Simulation summary

We ran r2SCAN on recoil-free γ-ray resonance absorption by gold-197 in AgAu4Bi [P6/mmm, No. 191] and found that its quadrupole splitting ΔEQ of Au is 0.38 mm/s, its Vzz at the Au nucleus is 3.56 ×10²¹ V/m² and its asymmetry parameter of the electric field gradient at Au is 0.00.

When RbLu(SO4)2 [P2/c, No. 13] (for T = 300 K) is calculated with r2SCAN, the 4ph percentage of the scattering rate of heat-carrying modes is 9 and the percent of lattice heat conduction due to interband phonon tunneling is 14.

When the Ti_{Nb} defect in Nb2O2(Se2O5)(SeO3)2 [Pc, No. 7] (2a position (0.35, 0.49, 0.89), optimal growth conditions for forming this defect) is calculated with r²SCAN with HSE06 band edges, the formation energy at the VBM for charge state +2 is 0.30 eV and the formation energy at the VBM for charge state -1 is 2.42 eV.

We ran r²SCAN+rVV10 on Ca2IrGa [R3m, No. 160] and found that its Vzz at the Ir nucleus is 14.6 ×10²¹ V/m², its asymmetry parameter of the electric field gradient at Ir is 0.00, its absolute value of eQV_zz/h at the iridium nucleus is 289 MHz and its highest NQR transition frequency for Ir is 144 MHz.